Computed values

## a-In-Zn-O (cation ratio In:Zn = 1:5), O atom (bonded to 1 In and 2 Zn; 3.62 Å from the defect) at an O vacancy holding one H (charge -1; as H on metal; the missing O was bonded to 4 Zn; nearest metals Zn at 1.7 Å, Zn at 1.8 Å, Zn at 1.9 Å, Zn at 2.1 Å and Zn at 3.2 Å)
LAK on r2SCAN geometries results
remark: such values missed their lab check; a learned potential made the glass; it may ionize in a larger cell; metals trap two of the electrons, and in HSE06 such forms are almost never as stable as charge +1
C_Q (e²qQ/h) of ¹⁷O: -3.71 MHz

## 4H-SiC, Cd substitutional on Si, 4H polytype, charge 0, spin 1, on the hexagonal site of Si, about Cs symmetry
r2SCAN on HSE06 geometries results
remark: such values missed their lab check; not corrected for spin contamination; values under 150 MHz may be the supercell's
ZFS parameter D (spin-spin only): 1673 MHz
absolute value of the rhombic ZFS parameter E (spin-spin part): 75 MHz

## amorphous indium gallium zinc oxide with an atomic ratio of In:Ga:Zn = 3:2:1, O atom (neighbours Zn at 1.98 Å (which has 4 O), In at 2.11 Å (6 O), In at 2.12 Å (5 O), Zn at 2.21 Å (5 O)), defect-free, quenched sample 6, 1 eV broadening, energy scale calibrated to ZnO's measured peak
r2SCAN with half a core hole results
remark: such values missed their lab check; a learned potential made the glass
photon energy at which the O K-edge absorption cross section first reaches 0.25 Mb: 531.06 eV
centre of gravity of the oxygen K-edge X-ray absorption spectrum over 528–548 eV: 538.67 eV
energy position of peak 1 of 4 in the O K-edge X-ray absorption near-edge structure: 532.6 eV
hν at the 2nd of 4 O K-edge absorption maxima: 537.8 eV
O K-edge absorption peak energy (3rd of 4 peaks): 541.5 eV
position of the 4th of 4 absorption peaks at the O K edge: 543.4 eV

## amorphous indium gallium zinc oxide with an atomic ratio of In:Ga:Zn = 2:3:1, O atom (neighbours Ga at 1.87 Å (which has 4 O), In at 2.09 Å (4 O), In at 2.14 Å (5 O); 2.57 Å from the defect) at an O vacancy with one H 3.3 Å away (charge 0; as H on metal; the missing O was bonded to 2 In, 1 Ga and 1 Zn; the metals nearest to the vacant site are In at 1.9 Å, In at 2.0 Å, In at 2.6 Å, In at 2.8 Å and Ga at 3.4 Å)
r²SCAN results
remark: a learned potential made the glass; this form is never the stable one in HSE06
spin-up minus spin-down s-electron count in the atomic PAW sphere: 0.007 electrons
α minus β p-electron population in the atom's PAW sphere: 0.072 electrons

## intermetallic Mo₃Al (No. 223), vacancy-mediated In diffusion, on Mo's site, paired with a vacancy of Mo
optB86b-vdW on r2SCAN geometries results
remark: the same calculation in r2SCAN missed its lab check; an upper bound
Q at fixed vacancy concentration: 2.33 eV

## interstitial O near the interfaces of the HfO₂/SiO₂/Si(001) structure, 2.0 Å into the amorphous SiO2 from interface 2, the first interface of SiO2 with HfO2, bonded to 2 Hf + 1 Si at charge -2
HSE results
remark: one site in one model; the defect moves or rebonds away from this site
total spin magnetic moment (q = -2): 0.00 Bohr magnetons
length of the shortest bond formed by the O atom, with Si, charge state -2: 1.637 Å
intrinsic atomic orbital (IAO) partial charge of O in charge state -2: -0.82 e

## Zr (P63/mmc), in tension along [2-1-10], other stresses relaxed
r²SCAN results
true tensile stress σ at ε = 1%: 1.11 GPa
true tensile stress σ at ε = 2.5%: 2.65 GPa
true tensile stress σ at ε = 3.8%: 3.60 GPa
true tensile stress σ at ε = 4.4%: 3.89 GPa
true tensile stress σ at ε = 5%: 4.03 GPa
true tensile stress σ at ε = 5.3%: 4.03 GPa

## Al (No. 225), randomly distributed substitutional Ru on Al sites, 2.9 per 100 lattice sites, atoms at rest, averaged over directions
PBEsol + Kubo-Greenwood results
residual resistivity ρ0: 14.4 uOhm cm
residual resistivity per unit defect concentration: 5.0 μΩ cm per % of sites

## α-cristobalite SiO₂(101) surface with 4.9 single silanol groups per nm², band of the O-H stretch of weakly hydrogen-bonded OH bonded to Si (the lower in wavenumber of 2 such; one mode per cell) at the reacting site after the step O-MoOCl3* + H2O → O-MoOCl2(OH)* + HCl (earlier: MoOCl4 binds at O-H and loses Cl as HCl), 1.6 nm² cell
GGA-PBEsol results
remark: such values missed their lab check in r2SCAN+rVV10; the product may have lower forms
harmonic vibrational frequency: 3459 cm⁻¹

## vacancy-compensated C-doped ZrO₂ (monoclinic, P21/c) with 3.12% C on anion sites and 3.12% vacancies on O sites, stress-free, Zr32C2O60 cell
HSE06 on r2SCAN+rVV10 geometries results
remark: not checked against measurements
calculated Eg (counting any defect levels): 3.4 eV

## gaseous TiCl3(hfac), name: trichloro(hexafluoroacetylacetonato)titanium
ωB97M-V//ωB97X-D3(BJ) results
Ti 3d character of the excess-electron orbital in the relaxed anion: 77 %
Cl 3p character of the excess-electron orbital in the relaxed anion: 12 %
fraction of the relaxed anion's excess-electron orbital outside the occupied free-atom shells: 8 %
root-mean-square orbital radius r_rms of the excess electron (relaxed anion): 1.2 Å

## Si–N bond-breaking reaction between HF₂⁻ and a cluster mimicking silicon nitride (Si(NH₂)₃-NH₂) under aqueous conditions, 2 further explicit waters, etchant at 1 mol/L, associative path
ωB97M-V/SMD//B3LYP-D4 results
remark: this method missed its lab check; the change with temperature is unreliable; ωB97M-V's Si-N barriers are far below those from measured etch rates
Gibbs free energy barrier at 80 °C (largest rise from the reactants or any preceding minimum): 51.5 kJ mol⁻¹
log10 of the Eyring rate constant per bond (s⁻¹) at 80 °C and 1 M etchant: 5.2